rVV10 predicts that a neutral W vacancy (next to 6 Se) in W2SSe3 in P3m1 (24-atom cell) (remark: doubtful: the moment doesn't fit the electron count, so bands are partly filled on this k-mesh) has a net magnetic moment of the simulation cell (spin only) of 0.724 Bohr magnetons and a largest local magnetic moment (spin contribution) of 0.070 Bohr magnetons.
DFT-PBEsol gives a (111) slab of AuBi2 (about 8 Å thick, with Sb for the outermost Bi) a work function Φ of 4.55 eV.
DFT-r2SCAN predicts that a neutral missing Rb atom (v_Rb) in Rb2KTaO8 in I-42m, no. 121 (24-atom cell) has a computed largest E_g near the Fermi energy of 3.881 eV and a computed energy gap between occupied and unoccupied states of 0.000 eV.
DFT (LDA) predicts that nickel monosilicide(110) surface in Pmmn, no. 59 (8.8 Å film) has a work function Φ of 4.93 eV. Experiment gives NiSi (Pnma) a work function of 4.82 eV.
revPBE gives beta-quartz germania (remark: doubtful: it includes the strain energy of another functional's geometry) an E_f of -1.44 eV atom⁻¹. When GeO2 (phase not stated) is measured, the formation enthalpy is -580 kJ/mol (298 K).
DFT-PBE predicts that potassium phosphide(10-11) surface in P6_3/mmc, no. 194 (8.9 Å film) has a γ_surf of 0.23 J m⁻².
DFT (LDA) gives FeCoNi2B2(110) surface in Fmm2, no. 42 (5.4 Å film) a magnetic moment per atom of 0.61 μB/atom.
SCAN predicts that In2SeS(100) surface in Pmn2_1, no. 31 (6.1 Å film) has a computed lowest direct bandgap of 0.886 eV.
DFT-PBE gives a neutral missing Ga atom (v_Ga) (site 2 of 3) in In3Ga3Al2N8 in Cm, no. 8 (32-atom cell, from the pure elements) a defect formation enthalpy ΔH_f of 6.53 eV.
DFT-r2SCAN predicts that NiAs-type AuSn(10-10) surface (15.0 Å film) has a work function Φ of 4.31 eV.
DFT-PBEsol gives a substitutional Sb impurity at the Ge site (Sb_Ge) (4-fold site) in Ge3C in C2/m, no. 12 (3.33% Sb) a DOS near E_F (about ±0.4 eV) of 0.106 states/eV per atom.
DFT-PBEsol gives CoCu3(001) surface in Cmcm, no. 63 (7.0 Å film) a DOS near E_F (about ±0.2 eV) of 0.864 states/eV per atom, a spin polarization near E_F of -68.17 % and a largest local magnetic moment (spin contribution) of 1.670 Bohr magnetons.
DFT-r2SCAN gives a neutral missing Ni atom (v_Ni) (site 3 of 3) in PtNi3Si4 in Pm, no. 6 (32-atom cell, from the pure elements) (remark: doubtful: it includes the strain energy of another functional's geometry) a defect formation enthalpy ΔH_f of 1.93 eV.
PBE+D3(BJ) predicts that a sheet of MoSTe in P63mc (5 layers) has a mean nearest-neighbour distance of 2.516 Å, a vertical distance between the top and bottom atoms of 29.04 Å and an average interlayer spacing of 6.413 Å.
HSE06@PBE gives neutral Si on the Ge site (Si_Ge) (6-fold site) in SnGe4SiN8 in C2/m, no. 12 (28-atom cell) a computed largest E_g near the Fermi energy of 2.770 eV and a computed energy gap between occupied and unoccupied states of 2.770 eV.
DFT-PBEsol predicts that GaAlNAs(11-20) surface in P3m1, no. 156 (7.1 Å film) has an electron affinity (EA) of 4.49 eV.